## monoclinic AlBN2 (Cm, #8)
PBE results
average electron effective mass: 0.73 m_e